Calculations on a small electron polaron in MgO₁₀P₂Ti₂ in P2₁/c, no. 14 with r2SCAN yield a self-trapping energy of 0.78 eV, a trap level below the conduction band edge of 1.72 eV, an energy cost of the lattice distortion of 0.94 eV and a hopping barrier of 0.29 eV. With r2SCAN, we obtain for a self-trapped electron in PdSO4 in C2/c a self-trapping energy of 0.50 eV, a trap level below the conduction band edge of 1.09 eV, an energy cost of the lattice distortion of 0.59 eV and a hopping barrier of 0.18 eV. With r2SCAN, we obtain for a self-trapped hole polaron in marcasite ferrous disulfide in Pnnm, no. 58 (remark: no self-trapped carrier was found) a self-trapping energy of 0.00 eV. Calculations on a small electron polaron in scheelite-type F₄SrZn with r2SCAN yield a self-trapping energy of 0.64 eV, a trap level below the conduction band edge of 3.27 eV and an energy cost of the lattice distortion of 2.63 eV. Calculations on a small electron polaron in ordered Ga₀.₅Al₀.₅Sb in P4̄m2, no. 115 with r2SCAN+rVV10 (remark: no self-trapped carrier was found) yield a self-trapping energy of 0.00 eV. With r2SCAN+rVV10, we obtain for a self-trapped electron in 2H-MoSeS in P63mc (remark: no self-trapped carrier was found) a self-trapping energy of 0.00 eV. With r2SCAN+rVV10, we obtain for a self-trapped electron in BaGeSiS4 in P21/m a self-trapping energy of 0.25 eV, a trap level below the conduction band edge of 1.43 eV and an energy cost of the lattice distortion of 1.18 eV. With r2SCAN, we obtain for a small electron polaron in anatase titanium(IV) oxide (remark: no self-trapped carrier was found) a self-trapping energy of 0.00 eV. Calculations on a small electron polaron in Ag₅S₄Sb in Cmc2₁, no. 36 with r2SCAN (remark: no self-trapped carrier was found) yield a self-trapping energy of 0.00 eV. Calculations on a self-trapped hole polaron in cadmium monosulfide in P6₃mc, no. 186 with r2SCAN+rVV10 (remark: no self-trapped carrier was found) yield a self-trapping energy of 0.00 eV. Calculations on a small electron polaron in half-Heusler PtSbSc with r2SCAN (remark: no self-trapped carrier was found) yield a self-trapping energy of 0.00 eV. With r2SCAN, we obtain for a self-trapped hole polaron in KNa₂O₉P₃ in P1̄, no. 2 a self-trapping energy of 1.23 eV, an energy level above the valence band maximum of 2.83 eV and an energy cost of the lattice distortion of 1.60 eV. With r2SCAN+rVV10, we obtain for a small electron polaron in Ag₃S₄Ta in P4̄3m, no. 215 (remark: no self-trapped carrier was found) a self-trapping energy of 0.00 eV. With r2SCAN, we obtain for a self-trapped hole polaron in Cu₄S₁₆Zr₇ in R3m, no. 160 (remark: no self-trapped carrier was found) a self-trapping energy of 0.00 eV. With r2SCAN+rVV10, we obtain for a small electron polaron in C₁₀H₈CdN₆S₂ in Cmce, no. 64 a self-trapping energy of 0.27 eV, a trap level below the conduction band edge of 0.73 eV and an energy cost of the lattice distortion of 0.46 eV. Calculations on a small electron polaron in ordered Ga₀.₂₅Al₀.₇₅N in Pmn2₁, no. 31 with r2SCAN (remark: no self-trapped carrier was found) yield a self-trapping energy of 0.00 eV.